Simulation summary

| Compound | Space group | Method | Result | experiment |
|---|---|---|---|---|
| Sc4PdZnGa2 | R-3m, #166 | DFT-r2SCAN | stiffness matrix element C<sub>11</sub> 168 GPa; stiffness matrix element C<sub>12</sub> 62.3 GPa; stiffness matrix element C<sub>13</sub> 48.9 GPa; stiffness matrix element C<sub>33</sub> 183 GPa; stiffness matrix element C<sub>44</sub> 41.1 GPa; stiffness matrix element C<sub>14</sub> -17.3 GPa | - |
| SrMg<sub>2</sub>Rh<sub>2</sub>B | P4/mmm | DFT-r2SCAN | interband part of Im ε(ω) at a photon energy of 0.5 eV 16; interband part of Im ε(ω) at a photon energy of 0.75 eV 16; interband part of Im ε(ω) at a photon energy of 1 eV 21; interband part of Im ε(ω) at a photon energy of 1.25 eV 15; interband part of Im ε(ω) at a photon energy of 1.5 eV 16; interband part of Im ε(ω) at a photon energy of 2 eV 9.9 | - |
| BaGa<sub>2</sub>SiSe<sub>6</sub> | P1 | DFT-HSE06 | calculated energy band gap 3.04 eV | BaGa2SiSe6 (trigonal, R3): band gap = 2.88 eV |
| NaNiIrO<sub>4</sub> | Imma | r2SCAN+U | mean atoms-in-molecules (AIM) charge on Na 0.88 e; mean atoms-in-molecules (AIM) charge on Ni 1.34 e; mean atoms-in-molecules (AIM) charge on Ir 1.98 e; mean atoms-in-molecules (AIM) charge on O -1.05 e | - |